DFT results

r2SCAN+rVV10 predicts that the reaction O-SiH(NMe2)2* → O-SiH(NMeCH2)* + HNMe2 (hydrogen transfer between ligands; following O-H* + SiH(NMe2)3 → O-SiH(NMe2)2* + HNMe2; the grafted Si is bonded to one O of the surface) on OH-covered a-SiO<sub>2</sub> with 4.1 OH nm⁻² (in-plane supercell area 1.45 nm²) (remark: not checked against measurements; one patch of a glass that a learned potential made) has an E<sub>a</sub> of 2.54 eV.

RPBE//r2SCAN+rVV10 predicts that the reaction SbH3(g) → SbH2* + H* (dissociative adsorption) at the two atoms of one dimer (bare Si and bare Si) on otherwise Cl-covered Si(001)-2×1 (2.36 nm² cell) (remark: r2SCAN+rVV10 missed its lab check on barriers) has a reaction barrier with respect to the adsorbed initial state of 0.42 eV, an E(TS) − E(separated reactants) of -0.01 eV and a reverse barrier of 1.99 eV.

HSE06-D3(BJ)//r2SCAN+rVV10 with a CCSD(T) cluster correction predicts that the etch step (*N)2(*NH)Si(OCH3) + HF(g) + H2O(g) → (*N)2SiF(OCH3)···*NH2 + H2O(g) (HF adding across the Si-N back bond (to *NH), with H2O as the proton's relay) on β-Si3N4(0001) with 6.0 NH2 and 6.0 NH per nm² (1.50 nm² cell) (remark: r2SCAN+rVV10 missed its lab check on barriers) has an activation energy E<sub>a</sub> with respect to the adsorbed reactant state of 1.26 eV, a ΔE‡ measured from the separated reactants of 0.12 eV, a reverse barrier height (from an intermediate state) of 0.50 eV and an overall E<sub>a</sub> (max. rise from any state to a later one, incl. desorption) of 1.52 eV.

HSE06-D3(BJ)//r2SCAN+rVV10 with a ωB97M-V cluster correction gives the etch step (*Ge)(*Si)GeCl2 + HCl(g) → (*Si)GeCl3 + *GeH (HCl breaking the Ge-Ge back bond; once the site has reacted with 1 Cl2) on (2×1)-reconstructed Si<sub>0.5</sub>Ge<sub>0.5</sub>(100) surface with each dimer atom terminated by one chlorine atom (at the Ge that starts bonded to Cl at 2.18, Cl at 2.27, Si at 2.44 and Ge at 2.52 Å, whose 2.52 Å bond breaks, 1.22 nm² cell) (remark: r2SCAN+rVV10 missed its lab check on barriers; includes the strain of a crowded layer; one random arrangement of the alloy) an activation energy E<sub>a</sub> with respect to the adsorbed reactant state of 1.73 eV, a ΔE‡ measured from the separated reactants of 1.57 eV, a reverse barrier of 1.98 eV and an overall energy barrier (largest rise from any state to a later one) of 1.73 eV.